Calculations on the (0001) facet of B₂As₃S₂ (P3) with r2SCAN+rVV10 yield a surface energy of 0.1 J/m2. With r2SCAN meta-GGA, we obtain for TcCu49Ge6 (Pmm2) a volume of 12 Å³/atom. With r2SCAN meta-GGA, we obtain for Ti₄NiAg₂ intermetallic (I4/mmm) an energy of formation of -0.1 eV/atom. Calculations on thallous sulfide (Tl₂S) (P6₃/mmc) with r2SCAN+rVV10 yield a density of 8.01 g/cm³, an energy above competing phases of 25 meV/atom and a cohesive energy of 2.99 eV/atom. In the lab, Tl2S (R-3) shows a density of 8.39 g/cm³ (298 K) and a cohesive energy of 2.52 eV per atom (heats of formation). Calculations on Bi₃TiF₁₃ (bismuth titanium fluoride) (P6₃/mcm) with r2SCAN meta-GGA yield an energy of formation of -2.9 eV/atom. With r2SCAN, against HSE06's band edges, we obtain for Hᵢ in triclinic CaGe₂O₅ a defect's donor level, below the conduction-band bottom of 0.45 eV, a defect's acceptor level, above the valence-band top of 4.17 eV, a defect's deepest level, from the nearer band edge of 0.45 eV and a formation energy of interstitial H⁺ at the valence-band top, from H2 gas of -2.04 eV. With r2SCAN meta-GGA, we obtain for the (10-11) surface of ScSn2 (P6222) a work function of 4.3 eV. Calculations on the (0 1 0) facet of Sn₂₃Sr₇Sb₂O₃₂ (P1) with r2SCAN meta-GGA (remark: may be polar) yield a surface energy of 0.4 J/m2. Calculations on ThB2C (R-3m) with r2SCAN meta-GGA yield a calculated band gap of 0.0 eV. Calculations on Sr12BiTa7O32 (P1) with r2SCAN, from the elastic constants yield a longitudinal sound speed of a polycrystal of 4.78 km/s, a shear sound speed of a polycrystal of 2.47 km/s and a Debye temperature from the elastic constants of 328 K. Calculations on Zn₃SnMo₄O₁₆ (zinc tin molybdenum oxide) (Cm) with HSE06 hybrid DFT yield a calculated band gap of 2.5 eV. Calculations on ordered Ni₂Ge₀.₅Si₀.₅ (P2₁/m) with r2SCAN meta-GGA yield a density of 8.35 g/cm³, an energy above competing phases of 15 meV/atom, a cohesive energy of 4.92 eV/atom and a states at Fermi level of 0.48 per eV per atom.